Computed values

AgAuSrBa [F-43m] | HISS | bulk modulus 29 GPa